DFT results

loss of one H atom from adsorbed HCO to the Al/Sc-terminated Al₃Sc(111) surface, leaving CO* and H* | rev-vdW-DF2 (remark: not checked against measurements) | reaction energy (each species adsorbed separately): 0.20 eV
H-covered Si(001)-2×1, with one P atom just under the site, reaction H* + H* → H2(g) (recombinative desorption) at neighbouring atoms of two dimers in one row (Si-H and Si-H), 2.36 nm² cell | RPBE//r2SCAN+rVV10 (remark: not checked against measurements) | reaction energy (to the separated products): 0.93 eV | reaction energy (to the adsorbed products, before desorption): 0.96 eV | desorption energy of the gaseous product: -0.03 eV